First-principles data

Y11Ga20TiO48 (F222)
functional: PBEsol
shear modulus: 83 GPa
Young's modulus: 213 GPa

Li3Co2Mn3O8 (Fmm2)
functional: r²SCAN+U
formation energy: -1.9 eV/atom

Mo2GaB2 (Cmmm)
functional: r2SCAN
magnetic moment: 0.0 μB/atom

Ni3Si (I-4), (110) surface
functional: r2SCAN
remark: on (110), O next to Si, H to Ni
barrier to splitting gaseous H2O in r2SCAN: 0.40 eV
barrier to splitting adsorbed H2O in r2SCAN: 1.00 eV
transition-state energy for splitting H2O in r2SCAN: 0.4 eV
energy of H2O's fragments side by side in r2SCAN: -0.73 eV